Formula, Space group, System, Method, Remark, Result
3R-copper indium oxide, -, "(10-10) surface, 5.8-Å-thick slab", DFT-PBE, -, surface energy 1.16 J/m2
Pb (elemental lead), -, "slab cut parallel to the (001) plane, t ≈ 7 Å, outermost Pb atoms replaced with Sb", BLYP, -, computed band gap 0.00 eV
tetragonal ordered Ba0.5Ca0.5WO4, I-4, -, DFT (r2SCAN), doubtful, hole mass (harmonic mean over directions) 2.401 m_e
R8 elemental silicon, R-3, "neutral lattice vacancy (site 1 of 2), pure-element reservoirs, 32-atom supercell", MS2, doubtful: it includes the strain energy of another functional's geometry, formation energy 3.49 eV